First-principles data

PBEsol predicts that the (010) facet of NbTaAsP in Imm2 (5.1 Å thick film) (remark: doubtful: the cell's symmetry or starting geometry may have kept it from a lower structure) has a near-Fermi-level density of states (DOS, window half-width ≈ 0.2 eV) of 0.906 states/eV per atom. PET-OMAD-S (machine-learned potential) predicts that the point defect V_Hg^{0} (site 4 of 4) in ZnHg2Te3 in P1 (24-atom cell, chemical potentials of the pure elements) has a formation enthalpy of 1.47 eV. PBEsol gives B3N2P in P3m1 a minimum optical phonon frequency ω_min at the Γ point (imaginary modes negative) of 246.3 cm⁻¹. rev-vdW-DF2 gives the point defect Sr_Ta^{0} in cubic perovskite TaSrO3 (supercell of 40 atoms) (remark: doubtful) a near-Fermi-level density of states (DOS, window half-width ≈ 0.4 eV) of 0.216 states/eV per atom. PET-OMat-S (machine-learned potential) predicts that the (110) surface of Hf3C2N in I4/mmm (4.6 Å film) has a surface energy of 1.58 J/m². AM05 predicts that the (010) surface of TiVSi4 in Amm2 (7.0 Å film) has an electron work function of 4.28 eV. r2SCAN predicts that the (001) surface of karrooite (MgTi2O5) in Cmcm (10.0 Å film) has a surface energy of 1.41 J/m². r2SCAN+SOC predicts that the point defect Pb_Nb in ordered Ta0.5Nb0.5C in Pmma (on 1 of 8 sublattice sites) (remark: doubtful: it includes the strain energy of another functional's geometry) has a substitution energy of 8.19 eV.